Calculations on triclinic ordered AuAlSe0.5S1.5 (P1) with r²SCAN+rVV10 (remark: doubtful: it includes the strain energy of another functional's geometry) yield an energy of mixing from AuAlS2 and AuAlSe2 in the C2/c structure of 8.761 meV/atom.